crystal & symmetry & case & method & remark & result \\
\hline
bare cubic TaN(100), distorted & - & O atom (bonded to C, and to Ta of the surface) of intact adsorbed acetic acid, coverage 0.65 per nm² & r2SCAN on r2SCAN+rVV10 geometries & the thin slab distorts; the surface is metastable, as it has a lower form; at best metastable, as a reacted form is lower & ground-state Bader charge of O -1.22 e; O Bader charge (core-hole state, incl. hole charge) -0.73 e; Bader electrons gained by the adsorbate upon core-hole creation (overestimates the charge transfer) 0.52 \\
WSe$_2$/H-WSTe heterobilayer (AbA CbC stacking, Janus layer Te–W–S, all listed bottom to top) & - & sites lettered from the bottom, anions in capitals, strained to a common lattice & DFT (LDA) & not checked against measurements & valence band maximum with respect to the top-surface vacuum level -6.045 eV; E$_C$ − E$_{vac}$,top -4.989 eV \\
scission of surface-bound CH$_2$OH into surface-bound CH$_2$ and OH on Ru(10$\bar{1}$1) & - & - & rev-vdW-DF2 & this method missed its lab check & activation energy from the adsorbed reactant 0.47 eV \\
amorphous indium gallium zinc oxide with an atomic ratio of In:Ga:Zn = 3:1:1 & - & O atom (bonded to 3 In; to 4 In without the defect; 3.22 Å from the defect) at an O vacancy (charge 0; the missing O was bonded to 3 In and 1 Ga; nearest metals Ga at 1.6 Å, In at 1.8 Å, In at 2.4 Å, In at 2.7 Å and In at 3.4 Å) & HSE06 on r2SCAN geometries & such values missed their lab check; a learned potential made the glass & ¹⁷O C_Q 4.52 MHz \\
CH$_3$C(C)NC/CoSi(100) with mixed Co/Si termination & - & - & optB88-vdW//rev-vdW-DF2 & the same calculation in rev-vdW-DF2 missed its lab check & E$_{form}$ (ref. CH$_4$(g), NH$_3$(g), H$_2$(g)) 5.50 eV \\
two-atom system of uncharged Sc and As in free space & - & lowest electronic state found, the interaction energy over the bare nuclei's repulsion & scalar-relativistic r2SCAN & not checked against measurements & screening function at an interatomic distance of 0.6 Å 0.0407; screening function at an interatomic distance of 0.7 Å 0.0287; screening function at an interatomic distance of 0.8 Å 0.0209; screening function at an interatomic distance of 0.9 Å 0.0153; screening function at an interatomic distance of 1 Å 0.0110; screening function at an interatomic distance of 1.1 Å 0.00781 \\
rutile germania & - & point defect N$_{O}$, charge -1, no free-carrier scattering, 1e20 defects/cm³ & r2SCAN + T-matrix and Boltzmann transport & this method missed its lab check on dopants that give free carriers; the defect's scattering is probably a little low & κ$_{lat}$ perpendicular to c at 300 K 42.8 W m-1 K-1; phonon thermal conductivity parallel to the c-axis at T = 300 K 68.4 W m-1 K-1 \\
rutile SnO2 & P42/mnm & La on Sn's site, with the pure elements as reservoirs & hybrid DFT (HSE06) & a lower state may be missing; a hybrid suits this metal reservoir poorly; not checked against measurements & ΔH$_f$ (E$_F$ = E$_{VBM}$ + E$_g$/2) -1.36 eV; most stable charge state with the Fermi level at midgap -1 e; formation energy E$_f$ of the defect with charge +1 for a Fermi level at the top of the valence band -0.88 eV; formation energy E$_f$ of the defect with charge 0 for a Fermi level at the top of the valence band -0.53 eV; formation energy E$_f$ of the defect with charge -1 for a Fermi level at the top of the valence band 0.07 eV \\
one Ga atom on a free-standing trigonal-prismatic (1H) TaS$_2$ monolayer lacking one S atom in the upper face and the S atom directly beneath it & - & - & r2SCAN+rVV10 on rev-vdW-DF2 geometries & not checked against measurements; noisy, as this method makes the sheet falsely magnetic & penetration barrier through the sheet from the landing site 0.90 eV \\
gas-phase reaction Si2H6 → SiH(SiH3) + H2 & - & - & ωB97M-V//PBE0-D3(BJ) & this method missed its lab check; the saddle lies below the separated products & enthalpy of activation, ΔH‡, at T = 298 K for one step 208.9 kJ mol⁻¹; single-step Gibbs free energy barrier at 298 K and 1 bar 203 kJ mol⁻¹; single-step Gibbs free energy barrier at 500 K and 1 bar 199 kJ mol⁻¹; single-step Gibbs free energy barrier at 700 K and 1 bar 195 kJ mol⁻¹ \\
the gas-phase dissociative ionization e⁻ + IrFCl → IrCl + F⁺ + 2 e⁻ & - & - & PBE0-D3(BJ)//ωB97X-D3(BJ) & not checked against measurements & minimum energy thermochemically required for the reaction at 0 K 22.03 eV \\
the reaction Ru(acac)3(g) + SiCl4(g) + 25/2 H2(g) → RuSi(s) + 15/2 C2H4(g) + 4 HCl(g) + 6 H2O(g) & - & acac: acetylacetonate & ωB97M(2) with measured sublimation enthalpies and rev-vdW-DF2's formation energy of the solid & the same calculation in ωB97M-V missed its lab check & Δ$_r$H(298 K) 2.16 eV \\
gas-phase dissociative ionization e⁻ + BMe2(NH2) → BMe(NH2)⁺ + CH3 + 2 e⁻ & - & - & ωB97M-V//ωB97X-D3(BJ) & not checked against measurements & minimum energy thermochemically required for the reaction at 0 K 10.43 eV \\
yttrium aluminum garnet (Y$_3$Al$_5$O$_{12}$) & - & point defect Si$_{O}$, with the pure elements as reservoirs & rev-vdW-DF2 with HSE06 band edges & an unsure finite-size correction; not checked against measurements & ΔH$_f$ (E$_F$ = E$_{VBM}$ + E$_g$/2) 7.91 eV; most stable charge state with the Fermi level at midgap 4 e \\
Al(C₂H₅)₃(ads) + TiI₄(ads) → Al(C₂H₅)₃I(ads) + TiI₃(ads) on Al-terminated γ-TiAl(110) & - & - & r2SCAN+rVV10//rev-vdW-DF2 & the same calculation in rev-vdW-DF2 missed its lab check; the energy of spin polarization is rev-vdW-DF2's; an adsorbed state has a lower form, perhaps behind a barrier; a lower minimum lies just before the saddle; only an estimate, as no saddle converged; the slab's lower magnetic state isn't used; the top lies below the separated reactants or products & energy barrier measured from the isolated adsorbed reactants -0.70 eV \\
Al(CH$_3$)$_2$Cl$_2$(a) → Al(CH$_3$)$_2$Cl(a) + Cl(a) on Al$_3$Sc(111)-Al/Sc & - & - & optB88-vdW//rev-vdW-DF2 & the same calculation in rev-vdW-DF2 missed its lab check & activation energy from the adsorbed reactant 0.12 eV \\
amorphous indium gallium zinc oxide with an atomic ratio of In:Ga:Zn = 1:2:1 & - & O atom (bonded to 2 In, 1 Ga and 1 Zn; 3.42 Å from the defect) at an O vacancy holding one H (charge +1; as H on metal; the missing O was bonded to 2 In and 1 Ga; nearest metals In at 2.0 Å, In at 2.1 Å, Ga at 3.0 Å, In at 3.3 Å and Zn at 3.3 Å) & DFT (r2SCAN) & such values missed their lab check; a learned potential made the glass & ¹⁷O C_Q 2.62 MHz; η (EFG) 0.63 \\
bond-breaking attack by aqueous HF, with H$_3$O⁺ present, on the Sn–O bond of the Sn-silicate model cluster Sn(OH)$_3$–OSi(OH)$_3$ & - & 3 further explicit waters, etchant at 1 mol/L, its parts already together, a path on which the metal first binds the new group & r2SCAN-D4/SMD//B3LYP-D4 & this method missed its lab check; the change with temperature is unreliable; the metal has fewer neighbors than in many solids, so may react far more easily than its film; the metal may hold too few waters; ωB97M-V's barriers on metals are below measured ones; forms with a further bridge, which can be much lower, were left out & common logarithm of the transition-state theory (TST) rate per bond per second with 1 molar pre-associated etchant at 80 °C 2.8 \\
monoclinic hafnia & - & F$_{O}$–F$_{i}$ pair, charge -1, spin 1/2, on the O site with 3 Hf at a mean 2.08 Å, about C1 symmetry, nucleus: O with 4 Hf at 2.12 to 2.30 Å, 2.12 Å from the atom with the most spin & r2SCAN on HSE06 geometries & - & nuclear quadrupole coupling constant of ¹⁷O 0.33 MHz; Voronoi spin population of the atom 0.074 electrons \\
gas-phase reaction InBr3(C2H4) → InBr3 + C2H4 & - & - & a collision-limit estimate on PBE0-D3(BJ) & not checked against measurements & upper-limit estimate of log10(k$_∞$ / s⁻¹) at T = 200 °C 11.4; upper-limit estimate of log10(k$_∞$ / s⁻¹) at T = 300 °C 12.3; upper-limit estimate of log10(k$_∞$ / s⁻¹) at T = 400 °C 13.0 \\
gaseous cyclo[CH(SiCl3)CHCHCHCH] & - & 10 Pa in 100 Pa of N2 & unimolecular rate theory on ωB97M-V//PBE0-D3(BJ) & this method missed its lab check on main-group rates; faster routes may be missing & log10 of an upper bound on the total one-step unimolecular decomposition rate in s⁻¹ at 100 °C -24.8; log10 of an upper bound on the total one-step unimolecular decomposition rate in s⁻¹ at 200 °C -15.4; log10 of an upper bound on the total one-step unimolecular decomposition rate in s⁻¹ at 300 °C -9.2; log10 of an upper bound on the total one-step unimolecular decomposition rate in s⁻¹ at 400 °C -4.9; T at which k$_{uni}$,max = 0.01 s⁻¹ (upper bound, all one-step unimolecular decomposition channels) 490 °C \\
gaseous Ru(CO)4(PMe3) & - & name: tetracarbonyl(trimethylphosphine)ruthenium & ωB97X-D3(BJ) & - & largest carbon–ruthenium–phosphorus bond angle 180 ° \\
wurtzite GaN with Be on 16.7% of the cation sites and Ti on 16.7% of the cation sites & - & stress-free, one quasi-random Ga32Be8Ti8N48 cell & DFT (LDA) & not checked against measurements & longitudinal acoustic velocity along c (open circuit) 7.74 km s⁻¹ \\
transfer of the cyclic ligand from Ru(cyclo[CH$_2$CHCHCHCHCH])* to the Al-terminated RuAl(100) surface, leaving a bare Ru adatom & - & - & rev-vdW-DF2 & this method puts whole depositions too far uphill & reaction energy relative to isolated adsorbed species, without coadsorbate interactions 0.80 eV \\
gas-phase DEA reaction e⁻ + MgS → Mg + S⁻ & - & - & CCSD(T)//ωB97X-D3(BJ) & not checked against measurements & minimum energy thermochemically required for the reaction at 0 K 0.07 eV \\
gaseous Nb(OH)2 & - & name: dihydroxoniobium & B2GP-PLYP-D3(BJ)//ωB97X-D3(BJ) & not checked against measurements; spin-contaminated & vertical electron affinity (VEA) 0.29 eV; adiabatic electron affinity (EA_a) 0.34 eV; anion VDE 0.32 eV \\
H-terminated Si(100)-(2×1), one H per surface dimer atom & - & reaction Si-H* + HfCp2Me2 → Si-Me* + HfH(C5H5)2Me (HfCp2Me2 = bis(cyclopentadienyl)dimethylhafnium), 1.18 nm² cell & optB88-vdW//r2SCAN+rVV10 & not checked against measurements & reaction energy from the separated reactants to the adsorbed products -0.83 eV; net reaction energy with reactants and products at infinite separation -0.17 eV; energy required to desorb the gaseous product 0.66 eV \\
SiO$_2$ (amorphous, surface OH: 4.1 nm⁻²) & - & band of the bend of OH bonded to Si (mixed with the motion of the slab's own bonds; Si-O stretch of OH bonded to Si; the 2nd highest in wavenumber of 3 such; one mode per cell) at the reacting site after the step O-H* + SiMe3Cl → O-SiMe3* + HCl, 1.5 nm² cell & r2SCAN+rVV10 & not checked against measurements; one small patch, and a learned potential made the glass; the product may have lower forms & surface-normal component of the infrared intensity per cell 0.1 km/mol \\
two-atom system of uncharged Sc and Pd in free space & - & lowest electronic state found, relative to the separate atoms & scalar-relativistic Hartree-Fock & not checked against measurements & interatomic potential at 0.25 Å 9984.4 eV; interatomic potential at 0.3 Å 6642.0 eV; interatomic potential at 0.35 Å 4457.0 eV; interatomic potential at 0.4 Å 3115.8 eV; interatomic potential at 0.45 Å 2248.2 eV; interatomic potential at 0.5 Å 1661.6 eV \\
beta-gallium(III) oxide & - & point defect C$_{i}$, net spin 0 μB at charge +2 and 1 μB at charge +1 & hybrid DFT (HSE06) & one charge is never the lowest (negative U); the host also self-traps holes; such energies were too low in their lab check & classical (Franck-Condon) emission energy for radiative hole capture at charge +1 2.28 eV \\
gas-phase dissociative electron attachment e⁻ + AlCpMe2 → AlMe2 + Cp⁻ & - & - & r2SCAN-D4//ωB97X-D3(BJ) & not checked against measurements & minimum energy thermochemically required for the reaction at 0 K 1.54 eV \\
amorphous Ta2O5 with 4.7 OH per nm² & - & reaction Hf(OiPr)4 → Hf(OiPr)3* + OiPr* (Hf(OiPr)4 = tetraisopropoxohafnium), 1.27 nm² cell & r2SCAN+rVV10 & one patch of a glass that a learned potential made; the slab has a lower form & final-state (FS) bond length of the new Hf–O bond 2.23 Å; final-state (FS) bond length of the new O–Ta bond 1.87 Å \\